According to DFT (PBE), lead palladium oxide (Imma) ([001] axis strained uniaxially by +0.75%) has an E(ε) − E(0) of 0.075 meV atom⁻¹ and a longitudinal stress in uniaxial tension (+) or compression (−) of 0.289 GPa.

At the MACE-MPA-0 (machine-learned potential) level, ordered AgTa0.5Nb0.5O3 (R3) (remark: without LO-TO splitting) shows a highest optical phonon frequency at Γ of 868 cm⁻¹.